We ran r2SCAN on the (1 0 1) surface of CaCo2P2 (I4/mmm) (top layer P, then Co) and found that its local magnetic moment of the topmost Co atoms is 0.10 μ_B.
We ran r2SCAN on the (1 0 3) surface of SrMn2As2 (I4/mmm) (top layer Mn, then As) and found that its local magnetic moment of the topmost Mn atoms is 4.07 μ_B.
We ran r2SCAN on the (20-1) surface of NiCr2S4 (C2/m) (ending in S over Cr) and found that its local magnetic moment of the topmost Cr atoms is 2.54 μ_B and its local magnetic moment of the topmost Ni atoms is 1.31 μ_B.
When the (1 0 1) surface of CaFe2Si2 (I4/mmm) (top layer a half-occupied layer of Ca, then Fe) is calculated with r2SCAN, the local magnetic moment of the topmost Fe atoms is 2.44 μ_B.
We ran r2SCAN on the (1 1 0) surface of GdO2 (C2/m) (top layer O, then Gd) and found that its local magnetic moment of the topmost Gd atoms is 6.81 μ_B.
We ran r2SCAN+U on the (1 0 0) surface of trirutile CoTa2O6 (top layer 3 O, then CoTa2) and found that its local magnetic moment of the topmost Co atoms is 2.54 μ_B.
When the (1 0 1) surface of CsAgF3 (I4/mcm) (top layer a half-occupied layer of CsF, then F) is calculated with r2SCAN, the local magnetic moment of the topmost Ag atoms is 0.27 μ_B.
When the (0001) surface of Ba2MnIr3O12 (R-3m) (top layer a half-occupied layer of Mn, then Ba) is calculated with r2SCAN, the local magnetic moment of the topmost Mn atoms is 2.27 μ_B and the local magnetic moment of the topmost Ir atoms is 0.45 μ_B.
When the (10-10) surface of Sc2In (P63/mmc) (top layer ScIn, then 2 Sc) is calculated with r2SCAN, the local magnetic moment of the topmost Sc atoms is 0.03 μ_B.
We ran r2SCAN on the (1 0 3) surface of MnNi2Al3 (P4/mmm) (top layer MnNi2Al3, then MnNi2Al3) and found that its local magnetic moment of the topmost Mn atoms is 3.79 μ_B.
We ran r2SCAN+U on the (100) surface of Sr2MnGe2O7 (P-421m) (ending in O over Sr) and found that its local magnetic moment of the topmost Mn atoms is 3.84 μ_B.
We ran r2SCAN+rVV10 on the (0 1 0) surface of Rb2MnTe2 (Ibam) (top layer Rb, then Te) and found that its local magnetic moment of the topmost Mn atoms is 4.31 μ_B.
When the (1 0 5) surface of Ba2Cu2CoO2S2 (I4/mmm) (top layer a half-occupied layer of O, then Cu) is calculated with r2SCAN, the local magnetic moment of the topmost Co atoms is 2.17 μ_B.
We ran r2SCAN+U on the (1 0 0) surface of CrTiWO6 (P42nm) (top layer 3 O, then CrTiW) and found that its local magnetic moment of the topmost Cr atoms is 2.40 μ_B and its local magnetic moment of the topmost W atoms is 0.35 μ_B.
When the (1 -1 1) surface of MgFe(CO3)2 (P-1) (top layer 2 O, then MgFeC2O2) is calculated with r2SCAN+U, the local magnetic moment of the topmost Fe atoms is 3.43 μ_B.
We ran r2SCAN+rVV10 on the (0001) surface of MnPd2O6 (P-31m) (top layer 3 O, then MnPd2) and found that its local magnetic moment of the topmost Mn atoms is 2.55 μ_B.
When the (1 0 0) surface of SmCrS3 (Pnma) (top layer S, then Sm) is calculated with r2SCAN (remark: 4f moments left out), the local magnetic moment of the topmost Cr atoms is 2.76 μ_B.
When the (0 1 0) surface of monoclinic Gd2MoO6 (top layer 2 O, then 2 O, 2 O and 3 Gd) is calculated with r2SCAN, the local magnetic moment of the topmost Gd atoms is 6.75 μ_B.
We ran r2SCAN on the (0001) surface of TbMn6Sn6 (P6/mmm) (ending in half a plane of Sn over Sn) (remark: 4f moments left out) and found that its local magnetic moment of the topmost Mn atoms is 3.95 μ_B.
When the (112) surface of Cs2CuF6 (I4/mmm) (ending in 2 F over Cs2CuF2) is calculated with r2SCAN, the local magnetic moment of the topmost Cu atoms is 0.51 μ_B.
We ran r2SCAN+rVV10 on the (0 1 1) surface of Ba2FeSbS5 (Pnma) (top layer BaS, then SbS2) and found that its local magnetic moment of the topmost Fe atoms is 3.48 μ_B.
When the (001) surface of MnIr6Al5 (Cmmm) (ending in half a plane of Al over 3 Ir) is calculated with r2SCAN, the local magnetic moment of the topmost Mn atoms is 3.56 μ_B.
When the (0 1 1) surface of NdYbS3 (Cmcm) (top layer S, then S, S and Nd2Yb2) is calculated with r2SCAN (remark: 4f moments left out), the local magnetic moment of the topmost Yb atoms is 0.69 μ_B.
We ran r2SCAN+U+rVV10 on the (3 1 -1) surface of C6H12CaMnO12 (C2/c) (top layer H (out of CH4O), then H, HO (out of HO2), a half-occupied layer of H2O2, O (out of HO2), CH3O (out of CH4O) and O) and found that its local magnetic moment of the topmost Mn atoms is 4.25 μ_B.